compound & case & method & remark & result \\
\hline
Si(100)-(2×1), with one OH and one H on each dimer, and every OH on the same side of the row & Ti atom (bonded to 4 O, and to O of the surface) of intact adsorbed Ti(OMe)4, coverage 0.85 per nm² & r2SCAN+rVV10 & the surface is metastable, as it has a lower form; at best metastable, as a reacted form is lower & min. Ti-O bond distance 1.80 Å; largest bond length d(Ti–O) 1.86 Å; bond length between adsorbate Ti and surface O 2.30 Å; height along the surface normal, measured from the adsorbate-free slab's topmost heavy atom 2.0 Å \\
bare anatase TiO2(101) & surface Ti atom (bonded to 5 O, and to N of the adsorbate; 0.7 Å below the adsorbate-free surface's top heavy atom) beside intact adsorbed benzotriazole, coverage 0.86 per nm² & r2SCAN+rVV10 & - & min. Ti-O bond distance 1.82 Å; largest bond length d(Ti–O) 2.06 Å; substrate–adsorbate bond distance d(Ti–N) 2.28 Å \\
hydroxylated wurtzite ZnO(0001) with a bridging OH density of 5.6 × 10¹⁴ cm⁻² & Ti atom (in C9H21O3Ti; bonded to 3 O, and to 2 O of the surface) of the adsorbed product of the step O-H* + Ti(OiPr)4 → O-Ti(OiPr)3* + iPrOH, adsorption density 0.92 nm⁻² & r2SCAN+rVV10 & the slab has an unscreened polarization field; the product may have lower forms & min. Ti-O bond distance 1.88 Å; largest bond length d(Ti–O) 2.04 Å; minimum Ti–O bond distance to the substrate 1.72 Å; maximum Ti–O bond distance to the substrate 2.12 Å; height along the surface normal, measured from the adsorbate-free slab's topmost heavy atom 1.6 Å \\